Simulation summary

We ran r2SCAN meta-GGA on MnPtNi4 [Cmmm, No. 65] (-0.75% uniaxial deformation along [100]) (remark: without LO-TO splitting) and found that its highest zone-center phonon frequency is 267 cm⁻¹.
When VPtGa [F-43m] is calculated with DFT (PBEsol) (remark: doubtful: the gap is so narrow that the bands may be inverted), the hole mass (harmonic mean over directions) is 0.342 m_e.
When ordered SnS0.25Se0.25Te0.5 [R-3m, No. 166] (at p = 1.5 GPa) is calculated with DFT (PBEsol) (remark: without LO-TO splitting), the highest zone-center phonon frequency is 197 cm⁻¹.
When VMnGa [I4mm, No. 107] (with the lattice vectors of VMnAl) is calculated with optB88-vdW, the density of states within about 0.2 eV of the Fermi level is 1.063 states/eV per atom and the mean Fermi velocity is 2.070 10⁵ m/s.
We ran r2SCAN meta-GGA on PtZn2 [P-3m1] (remark: without LO-TO splitting) and found that its highest zone-center phonon frequency is 208 cm⁻¹.
We ran HSE06 hybrid DFT on CsScS2 [P63/mmc] (-4.5% uniaxial strain along [1-100]) (remark: without LO-TO splitting) and found that its highest zone-center phonon frequency is 384 cm⁻¹.
When ZnInGaSe3Te [P1] is calculated with r2SCAN+D4, the mean electron effective mass is 0.16 electron masses.
When LiNi2IO6 [R3, No. 146] is calculated with DFT (PBEsol), the elastic Debye temperature is 492.9 K.
When SnCSi6 [Cm, No. 8] is calculated with r2SCAN meta-GGA, the density of states within about 0.4 eV of the Fermi level is 0.128 states/eV per atom and the highest zone-centre vibration of the computed cell is 716.6 cm⁻¹.
When ordered TaW0.5Mo0.5C2 [P3m1, No. 156] (with the lattice vectors of Ta2WMoN4) is calculated with DFT (PBEsol), the resistivity at 300 K is 52.0 μΩ cm.
When NbAl [Cm, No. 8] is calculated with r2SCAN meta-GGA, the density of states within about 0.2 eV of the Fermi level is 0.543 states/eV per atom, the Drude plasma energy (mean over directions) is 2.206 eV and the resistivity times mean free path, ρλ (mean over directions) is 28.45 10⁻¹⁶ Ω m².
We ran r2SCAN meta-GGA on Ni2CuTi [I4/mmm, No. 139] and found that its resistivity times mean free path, ρλ (in the basal plane) is 14.84 10⁻¹⁶ Ω m² and its resistivity times mean free path, ρλ (along c) is 8.992 10⁻¹⁶ Ω m².
When ZrGeO4 (zirconium germanate) [Cmmm, No. 65] (+1.5% equibiaxial strain in (001)) is calculated with rigid-ion Morse (force field), the energy relative to the unstrained cell is 7.800 meV/atom and the mean in-plane stress, positive in tension is 7.398 GPa.
When Sr2PbSnO6 [P21/c, No. 14] is calculated with DFT (PBEsol), the formation energy is -2.06 eV per atom.
We ran DD-r2SCANH on ordered SrZn0.5Cd0.5OS [Cm, No. 8] and found that its theoretical band gap is 4.13 eV.
We ran DFT (PBEsol) on Y2PdGa [P4/mmm] and found that its density of states within about 0.2 eV of the Fermi level is 0.531 states/eV per atom, its mean Fermi velocity is 4.301 10⁵ m/s, its shear modulus (Hill average) is 33.41 GPa, its Young's modulus (Hill average) is 88.47 GPa, its elastic constant C11 is 124.5 GPa and its elastic constant C12 is 63.85 GPa.
When La4Ni3Ir [Pm] is calculated with r2SCAN meta-GGA, the density is 7.070 g/cm³, the mean distance to the nearest neighbour is 2.667 Å, the lattice constant a is 7.109 Å, the lattice constant b is 4.140 Å, the lattice constant c is 7.752 Å and the β of the conventional cell is 108.0 °.
When ordered AlP0.4As0.4Sb0.2 [R3m, No. 160] is calculated with r2SCAN meta-GGA, the lowest optical phonon at the zone centre (negative if imaginary) is 49.67 cm⁻¹.
When ordered MoS0.5SeTe0.5 [P3m1, No. 156] is calculated with PBEsol+DMFT, the largest lasting moment of a d shell in the paramagnet is 0.132 μB, the largest instantaneous moment of a d shell is 1.808 μB and the mass enhancement of the quasiparticles is 1.124.
We ran r2SCAN meta-GGA on Cs3KRb2Au3F3 [Cm] and found that its static dielectric constant is 9.9.
When IrCu3 [Pmm2, No. 25] is calculated with PET-MAD-S 1.6 (machine-learned potential), the shear modulus (Hill average) is 50.80 GPa, the Young's modulus (Hill average) is 139.6 GPa, the Poisson's ratio (Hill average) is 0.374, the longitudinal speed of sound in a polycrystal is 4.425 km/s, the transverse speed of sound in a polycrystal is 1.987 km/s and the elastic Debye temperature is 288.6 K.
When CdAl2GeSbAs3 [Cm] is calculated with WC (remark: doubtful: it includes the strain energy of another functional's geometry), the formation energy is -0.18 eV per atom.
We ran rVV10 on WMo2SSe5 [Cm, No. 8] and found that its formation energy is -0.62 eV per atom.
We ran DFT (PBEsol) on ordered Zn0.25Hg0.75S [P-43m, No. 215] and found that its highest zone-centre vibration of the computed cell is 291.1 cm⁻¹ and its energy of mixing from ZnS and HgS in the F-43m structure is 12.36 meV/atom.